DFT results

| Crystal | Symmetry | Method | Result |
|---|---|---|---|
| orthorhombic SrPb2Hf3O9 | Cmmm, No. 65 | hybrid DFT (HSE06) | computed smallest direct gap 4.361 eV |
| Mg2OS | Pmmn | DFT (PBEsol) | volume 13.8 Å³/atom |